Simulation summary

amorphous multicomponent oxide with In, Ga and Zn cations in a mole ratio of 1:4:1, no defects introduced; HSE06 on r²SCAN geometries (remark: such values missed their lab check; a learned potential made the glass); average absolute oxygen-17 quadrupole coupling constant C_Q (mean of 8 quenched samples): 4.72 MHz; mean ¹⁷O QCC magnitude (C_Q, lowest of 8 quenched configurations): 4.46 MHz; average absolute oxygen-17 quadrupole coupling constant C_Q (largest of 8 quenched samples): 5.05 MHz; 1σ scatter of the mean quadrupole coupling constant magnitude C_Q of ¹⁷O over 8 quenched samples: 0.18 MHz; mean magnitude of the ⁶⁷Zn nuclear quadrupole coupling constant C_Q, averaged over 8 quenched samples: 23.6 MHz; minimum mean magnitude of the ⁶⁷Zn nuclear quadrupole coupling constant C_Q over 8 quenched samples: 18.7 MHz
amorphous Ga-Zn oxide (Ga:Zn = 1:1), 90 O atoms, defect-free, quenched sample 6; HSE06 on r²SCAN geometries (remark: such values missed their lab check; a learned potential made the glass); site-averaged absolute value of C_Q for ¹⁷O (all O sites): 4.47 MHz; ¹⁷O QCC C_Q (mean magnitude over the 66 oxygen atoms coordinated to 3 metal centers): 5.07 MHz; ¹⁷O QCC C_Q (mean magnitude over the 24 oxygen atoms coordinated to 4 metal centers): 2.83 MHz
amorphous GaZnO_x (Ga/Zn = 2/1), 96 O atoms, quenched, defect-free, sample ID 7; HSE06 on r²SCAN geometries (remark: such values missed their lab check; a learned potential made the glass); site-averaged absolute value of C_Q for ¹⁷O (all O sites): 5.05 MHz; ¹⁷O QCC C_Q (mean magnitude over the 3 oxygen atoms coordinated to 2 metal centers): 5.48 MHz; ¹⁷O QCC C_Q (mean magnitude over the 81 oxygen atoms coordinated to 3 metal centers): 5.30 MHz; ¹⁷O QCC C_Q (mean magnitude over the 12 oxygen atoms coordinated to 4 metal centers): 3.32 MHz
amorphous form of Ga<sub>2</sub>O<sub>3</sub>, 108 O atoms, quenched, defect-free, sample ID 5; HSE06 on r²SCAN geometries (remark: such values missed their lab check; a learned potential made the glass); site-averaged absolute value of C_Q for ¹⁷O (all O sites): 5.33 MHz; ¹⁷O QCC C_Q (mean magnitude over the 6 oxygen atoms coordinated to 2 metal centers): 5.58 MHz; ¹⁷O QCC C_Q (mean magnitude over the 94 oxygen atoms coordinated to 3 metal centers): 5.54 MHz; ¹⁷O QCC C_Q (mean magnitude over the 8 oxygen atoms coordinated to 4 metal centers): 2.76 MHz